Calculated properties

According to DFT (LDA), FeCo2Pd (P4/mmm) has a net magnetization of 1.50 Bohr magnetons per atom.